the (1 0 0) SrAgAl2Si surface (Imm2) (d_slab = 4.2 Å) was studied in DFT-r2SCAN, where its mean distance to the nearest neighbour equals 2.640 Å, its distance between the film's outermost nuclei equals 2.359 Å and its shortest distance between two atoms equals 2.471 Å.

Within DFT-r2SCAN, the (100) surface of Sc2Ni2In (P4/mbm) (10.6 Å film) is found to have a mean distance to the nearest neighbour of 2.593 Å, a distance between the film's outermost nuclei of 9.260 Å and a shortest distance between two atoms of 2.506 Å.

the (11-20) CsGeSbBr6 surface (P312) (d_slab = 7.2 Å) was studied in DFT-PBEsol, where its mean distance to the nearest neighbour equals 2.702 Å, its distance between the film's outermost nuclei equals 6.217 Å and its shortest distance between two atoms equals 2.436 Å.

A two-dimensional (2D) nanosheet of AlB3N2P2 (Cm) (2L) was studied in HSE06+D3, where its mean distance to the nearest neighbour equals 1.606 Å, its height between the outermost atoms equals 9.707 Å and its mean spacing of the layers equals 6.327 Å.

The (100) surface of La2NBi (P4/nmm) (4.8 Å film) was studied in DFT-r2SCAN, where its mean distance to the nearest neighbour equals 2.481 Å, its distance between the film's outermost nuclei equals 2.652 Å and its shortest distance between two atoms equals 2.224 Å.

Within DFT-r2SCAN, the (010) surface of Ba3LaO4 (C2/m) (3.8 Å film) is found to have a mean distance to the nearest neighbour of 2.334 Å, a distance between the film's outermost nuclei of 2.825 Å and a shortest distance between two atoms of 2.206 Å.

Within DFT-r2SCAN, the (1 0 0) Pt7Sn3 surface (C2/m) (d_slab = 22.8 Å) is found to have a mean distance to the nearest neighbour of 2.718 Å, a distance between the film's outermost nuclei of 21.32 Å and a shortest distance between two atoms of 2.693 Å.

Within DFT-PBEsol, the (1 1 0) BaSr3Pd surface (Cmc2_1) (d_slab = 14.8 Å) is found to have a mean distance to the nearest neighbour of 2.976 Å and a shortest distance between two atoms of 2.923 Å.